pristine monoclinic ZrO2(-111), O atom (in HO2; bonded to H and O, and to Zr of the surface) of reacted H2O2 (split into HO2 (on Zr) and H (on O)), coverage 0.75 per nm² / PBEsol ΔSCF on r2SCAN+rVV10 geometries (remark: its lab check passed, but had no case like this; other products may be lower; less sure, as electrons probably drifted into a level that the hole pulls down) / BE(O 1s) relative to E_vac of the surface prior to adsorption (single-line experimental calibration) 538.57 eV / oxygen 1s core-electron binding energy shift (ΔCEBE) from the same level in the substrate 3.23 eV
the fcc Cu(111) / 4 atomic planes of Mo2N (fcc metal with ordered N in half of its octahedral holes)(001) / fcc Cu(111) junction, listed from the bottom up, matched at 10:3:10 surface cells, strained by up to 2%, each crystal's close-packed rows turned from the last one's by 14° then 14°, the two leads twinned / LAK + Landauer transport (remark: the same calculation in r2SCAN missed its lab check on sharp joins of pure metals; an idealized interface) / RA 2.53 fΩ m² / average electron reflection coefficient 73.8 % / conductance per area from the Landauer formula 0.2918 ×10¹⁵ S/m²